Crystal  System  Functional  Remark  Ga 1s BE shift (initial state only) vs. mean Ga BE of the defect-free film [eV]  Initial-state Ga 1s core-level binding energy shift relative to the same atom in the defect-free structure [eV]
In-Ga-O in the amorphous phase (In:Ga at. ratio 1:5)  Ga atom (bonded to 4 O; to 5 O without the defect; 3.31 Å from the defect) at an O vacancy with two H 3.9 and 4.1 Å away (charge 0; as two H on metals; the missing O was bonded to 3 Ga; the metals nearest to the vacant site are Ga at 2.1 Å, Ga at 2.1 Å, Ga at 2.8 Å, Ga at 2.9 Å and Ga at 2.9 Å)  r²SCAN  not checked against measurements; a learned potential made the glass; includes a lasting rearrangement of the glass; with the core hole its sign may differ  -0.18  0.10
In-Ga-O in the amorphous phase (In:Ga at. ratio 2:1)  Ga atom (bonded to 4 O; 3.93 Å from the defect) at an O vacancy (charge +2; the missing O was bonded to 3 In and 1 Ga; nearest metals Ga at 1.8 Å, In at 2.1 Å, In at 2.1 Å, In at 2.6 Å and Ga at 3.8 Å)  r²SCAN  not checked against measurements; a learned potential made the glass; includes a lasting rearrangement of the glass; without the cell's charged background, about 0.2 eV higher per unit of positive charge; with the core hole its sign may differ  0.34  -0.09
amorphous In-Ga-Zn oxide (In:Ga:Zn = 2:3:1)  Ga atom (bonded to 4 O; to 5 O without the defect; 3.89 Å from the defect) at an O vacancy holding two H (charge 0; as two H on metals; the missing O was bonded to 2 In and 2 Ga; nearest metals Ga at 2.2 Å, In at 2.3 Å, In at 2.4 Å, Ga at 2.5 Å and In at 3.4 Å)  r²SCAN  not checked against measurements; a learned potential made the glass; with the core hole its sign may differ  0.31  0.03
Ga-Zn-O in the amorphous phase (Ga:Zn at. ratio 2:1)  Ga atom (with a share of the trapped electrons; neighbours O at 1.91, 1.96 and 1.99 Å; nearest metal Zn at 2.46 Å; 1.59 Å from the defect) at an O vacancy (charge 0; the missing O was bonded to 2 Ga and 1 Zn; nearest metals Ga at 1.6 Å, Zn at 1.8 Å, Ga at 2.3 Å, Ga at 2.5 Å and Zn at 3.4 Å)  r²SCAN  not checked against measurements; a learned potential made the glass; with the core hole its sign may differ  -0.11  -0.20
amorphous In-Ga-Zn oxide (In:Ga:Zn = 1:3:2)  Ga atom (bonded to 4 O; 3.67 Å from the defect) at an O vacancy holding one H (charge +1; as H on metal; the missing O was bonded to 2 Ga and 2 Zn; nearest metals Zn at 1.7 Å, Ga at 1.9 Å, Ga at 2.3 Å, Zn at 2.4 Å and Ga at 3.4 Å)  r²SCAN  not checked against measurements; a learned potential made the glass; without the cell's charged background, about 0.2 eV higher per unit of positive charge; with the core hole its sign may differ  0.04  0.13
amorphous Ga-Zn oxide (Ga:Zn = 5:1)  Ga atom (with a share of the trapped electrons; neighbours O at 1.84, 1.91 and 2.00 Å; nearest metal Ga at 2.52 Å; 1.21 Å from the defect) at an O vacancy (charge 0; the missing O was bonded to 2 Ga and 1 Zn; nearest metals Ga at 1.2 Å, Ga at 1.6 Å, Zn at 2.5 Å, Ga at 3.1 Å and Ga at 3.3 Å)  r²SCAN  not checked against measurements; a learned potential made the glass; with the core hole its sign may differ  0.05  0.06
amorphous In-Ga-Zn-O (In:Ga:Zn = 1:4:1)  Ga atom (bonded to 5 O; 2.42 Å from the defect) at interstitial H (charge +1; as a hydroxyl; nearest metals Ga at 2.4 Å, Zn at 2.5 Å, In at 2.6 Å, In at 2.8 Å and Zn at 3.4 Å)  r²SCAN  not checked against measurements; a learned potential made the glass; without the cell's charged background, about 0.2 eV higher per unit of positive charge; with the core hole its sign may differ  0.44  0.47
amorphous In-Ga-Zn oxide (In:Ga:Zn = 3:2:1)  Ga atom (bonded to 4 O; 3.59 Å from the defect) at an O vacancy (charge +2; the missing O was bonded to 2 In, 1 Ga and 1 Zn; nearest metals In at 2.3 Å, In at 2.3 Å, Ga at 2.3 Å, Zn at 2.4 Å and Ga at 3.6 Å)  r²SCAN  not checked against measurements; a learned potential made the glass; includes a lasting rearrangement of the glass; without the cell's charged background, about 0.2 eV higher per unit of positive charge; with the core hole its sign may differ  0.77  0.48
amorphous Ga2O3  Ga atom (bonded to 4 O; 2.88 Å from the defect) at interstitial H (charge +1; as a hydroxyl; nearest metals Ga at 2.3 Å, Ga at 2.4 Å, Ga at 2.4 Å, Ga at 2.5 Å and Ga at 2.9 Å)  r²SCAN  not checked against measurements; a learned potential made the glass; without the cell's charged background, about 0.2 eV higher per unit of positive charge; with the core hole its sign may differ  0.51  0.20
Ga-Zn-O in the amorphous phase (Ga:Zn at. ratio 1:5)  Ga atom (with a share of the trapped electrons; neighbours O at 1.88, 1.89 and 1.97 Å; nearest metal Zn at 2.38 Å; 4.63 Å from the defect) at an O vacancy holding one H (charge -1; as H on metal; the missing O was bonded to 1 Ga and 3 Zn; nearest metals Ga at 1.7 Å, Zn at 1.8 Å, Zn at 2.3 Å, Zn at 2.6 Å and Zn at 3.1 Å)  r²SCAN  not checked against measurements; a learned potential made the glass; it may ionize in a larger cell; metals trap two of the electrons, and in HSE06 such forms are almost never as stable as charge +1; without the cell's charged background, about 0.2 eV higher per unit of positive charge; with the core hole its sign may differ  -0.43  -0.58
Ga-Zn-O in the amorphous phase (Ga:Zn at. ratio 1:1)  Ga atom (bonded to 4 O; 3.54 Å from the defect) at an O vacancy holding one H (charge -1; as H on metal; the missing O was bonded to 2 Ga and 1 Zn; nearest metals Zn at 1.7 Å, Ga at 1.7 Å, Ga at 2.1 Å, Zn at 3.4 Å and Ga at 3.5 Å)  r²SCAN  not checked against measurements; a learned potential made the glass; metals trap two of the electrons; without the cell's charged background, about 0.2 eV higher per unit of positive charge; with the core hole its sign may differ  0.03  -0.03
amorphous In-Ga-Zn oxide (In:Ga:Zn = 2:1:1)  Ga atom (bonded to 4 O; to 5 O without the defect; 2.88 Å from the defect) at interstitial H (charge +1; as a hydroxyl; nearest metals Zn at 2.5 Å, In at 2.6 Å, Zn at 2.7 Å, Ga at 2.9 Å and Zn at 2.9 Å)  r²SCAN  not checked against measurements; a learned potential made the glass; includes a lasting rearrangement of the glass; without the cell's charged background, about 0.2 eV higher per unit of positive charge; with the core hole its sign may differ  -0.14  0.10